Calculated properties

GAM predicts that the (010) surface of ZnWO4 (space group P21/c) (9.3 Å film) (remark: doubtful: it includes the strain energy of another functional's geometry) has a surface energy σ of -0.46 J m-2.